{"formula": "bare TiN(100)", "case": "reaction [C6H6N]* + Ru(cymene)(chd) → [C6H6N]Ru(cymene)* + chd (Ru(cymene)(chd) = (1,3-cyclohexadiene)(p-cymene)ruthenium) at a full inhibitor layer of aniline (bound by aniline → C6H6N* + ½ H2; 4.5 per nm²), less one molecule per cell,, 1.78 nm² cell", "xc": "r2SCAN+rVV10", "remark": "a spectator ligand has slipped on or left its metal; an unconfirmed saddle", "Bader charge of the reacting N atom at the transition state [e]": -1.28, "Bader charge of the reacting Ru atom at the transition state [e]": 0.71}